Calculated properties

Q: What does MACE-MPA-0 (machine-learned potential) give for Pt4NiAu (space group P4/mmm, #123)?
A: The B_0 is 218 GPa.

Q: What does PET-OMAD-S (machine-learned potential) give for Nb6RhPt (space group Pm-3, #200)?
A: The B_0 is 190 GPa.

Q: What does HSE06 give for Ru2Ni4Al3Ge3 (space group I4/mmm, #139)?
A: The B_0 is 190 GPa.

Task: estimate the PET-OMat-S (machine-learned potential) result for MgZnCdGe3As6 (space group P1, #1).
Answer: B_0 52 GPa

Task: estimate the HSE06 result for ScInOSe2 (space group P4/nmm).
Answer: B_0 37 GPa

Q: What does MACE-MPA-0 (machine-learned potential) give for MgHf2Zn (space group P4mm)?
A: The B_0 is 78 GPa.

Task: estimate the PET-OMat-S (machine-learned potential) result for Sn4PbSi3 (space group R3m, #160).
Answer: B_0 43 GPa

Q: What does SevenNet-0 (machine-learned potential) give for Gd3YO4F4 (space group Cm, #8)?
A: The B_0 is 116 GPa.

Q: What does SevenNet-l3i5 (machine-learned potential) give for CsBiSTe (space group R3m, #160)?
A: The B_0 is 26 GPa.

Task: estimate the HSE06 result for TiOsCoGa (space group F-43m, #216).
Answer: B_0 238 GPa

Q: What does HSE06 give for InGa5P3Sb3 (space group P3m1)?
A: The B_0 is 62 GPa.

Task: estimate the HISS result for ordered Mg0.5Zn0.5Lu (space group Fm-3m, #225).
Answer: B_0 55 GPa

Q: What does r²SCAN give for ordered Sn0.8Ge0.2S (space group R-3m, #166)?
A: The B_0 is 60 GPa.

Task: estimate the r²SCAN result for GdScO2 (space group R-3m, #166).
Answer: B_0 119 GPa

Task: estimate the GFN1-xTB (tight binding) result for ordered Ge0.5Si1.5C3 (space group Cm, #8) (remark: doubtful: it relaxed to a cell whose proportions differ from the given one's by over 8%).
Answer: B_0 170 GPa

Q: What does MACE-MPA-0+D3(BJ) (machine-learned potential) give for ordered Cs0.5Rb0.5LiMgO2 (space group Cm, #8)?
A: The B_0 is 49 GPa.

Task: estimate the PET-OMat-S (machine-learned potential) result for Ti3MoC2As2 (space group P3m1, #156).
Answer: B_0 179 GPa

Q: What does PBEsol give for LiCu2VSe4 (space group P-42m, #111)?
A: The B_0 is 24 GPa.

Task: estimate the PET-OMAD-S+D3(BJ) (machine-learned potential) result for ordered Cs2S0.5Se0.5 (space group R-3m, #166).
Answer: B_0 16 GPa

Q: What does PBEsol give for Zr3Pt2RhZn3 (space group P-62m, #189)?
A: The B_0 is 155 GPa.

Q: What does PBEsol give for Pb3HgTe4 (space group Cmmm, #65)?
A: The B_0 is 46 GPa.

Q: What does r²SCAN give for Fr2Ag3Au3S4 (space group P-1, #2)?
A: The B_0 is 12 GPa.

Task: estimate the PBEsol result for ordered In0.25Ga0.25Al0.5P (space group Amm2, #38).
Answer: B_0 80 GPa

Q: What does SevenNet-l3i5 (machine-learned potential) give for W3Nb (space group Ama2, #40)?
A: The B_0 is 273 GPa.